DFT results

Within TASK, a Si dangling bond (two Si and one O back bonds) near the interface of Al-doped HfO2/SiO2/Si(001) (0.5 Å deep in Si, interface 4, bottom Si(001)/SiO2 interface) (remark: one site in one model; one charge is only metastable; the same calculation in HSE06 failed its lab check) is found to have an energy of the +1/0 charge transition level above the valence-band maximum of silicon of -0.16 eV. Within HISS, missing O atom near the interface of a SiO2 film on Si(111) (a-SiO2 side, 1.0 Å from interface 2, site with 2 Si nearest neighbors) (remark: one site in one model; a metastable level in HSE06; not converged with the cell's size; the same calculation in HSE06 missed its lab check) is found to have an energy of the +2/+1 charge transition level above the valence-band maximum of silicon of 0.00 eV. H interstitial near the Si(001) interface with Si4O5N2 (depth of 0.5 Å in amorphous Si4O5N2 from interface 1, 1 Si neighbor(s) in charge state +1, 1 Si neighbor(s) in charge state -1) was studied in HISS (remark: one site in one model; a metastable level in HSE06; includes a wider rearrangement of the stack; a lower state of another sort isn't counted; the H stays a proton, with its electrons on the stack's own atoms; not converged with the cell's size; the same calculation in HSE06 missed its lab check), where its energy of the +1/0 charge transition level above the valence-band maximum of silicon equals 1.39 eV and its energy of the 0/-1 charge transition level above the valence-band maximum of silicon equals 0.14 eV. Within HISS, an O vacancy with added H near the HfO2/Si(001) interface (0.3 Å into the amorphous HfO2 from interface 1, the upper (001) face of Si against HfO2) (remark: one site in one model; one charge is only metastable; the passivant doesn't stay bonded at the defect; its depth differs with its charge; the same calculation in HSE06 missed its lab check) is found to have an energy of the +1/0 charge transition level above the valence-band maximum of silicon of 1.91 eV. an O vacancy near the interface in Hf0.5Zr0.5O2/SiO2/Si(001) (0.1 Å into the amorphous Hf0.5Zr0.5O2 from interface 3, the second interface of SiO2 with Hf0.5Zr0.5O2, at a site bonded to 1 Si + 1 Zr) was studied in hybrid DFT (HSE06) (remark: one site in one model; one charge is only metastable; a lower structure may be missing; this method missed its lab check), where its energy of the +2/0 charge transition level above the valence-band maximum of silicon equals -0.18 eV, its depth of the (+2/0) transition level below the Si conduction band edge equals 1.31 eV, its thermodynamic charge-state transition energy (+2/0) measured from the valence band top of amorphous Hf0.5Zr0.5O2 equals 3.10 eV, its energy from the +2/0 transition level up to the amorphous Hf0.5Zr0.5O2 CBM equals 2.21 eV, its thermodynamic charge-state transition energy (+2/0) measured from the valence band top of amorphous SiO2 equals 3.67 eV and its energy from the +2/0 transition level up to the amorphous SiO2 CBM equals 3.80 eV. Within DFT (r2SCAN), an N vacancy with added 2 F near the interface of Si3N4 on Si(001) (distance from interface 1 into the Si: 0.1 Å) (remark: one site in one model; the same calculation in HSE06 missed its lab check) is found to have an energy of the +1/0 charge transition level above the valence-band maximum of silicon of 0.40 eV. Within HISS, a Si dangling bond (Si_3≡Si•) with added Cl near the Al2O3/Si(001) interface (0.9 Å below the upper Al2O3/Si(001) interface (interface 1), in the Si) (remark: one site in one model; one charge is only metastable; a lower structure may be missing; the passivant doesn't stay bonded at the defect; the defect moves or rebonds away from this site; the same calculation in HSE06 missed its lab check) is found to have an energy of the -1/-2 charge transition level above the valence-band maximum of silicon of 1.56 eV.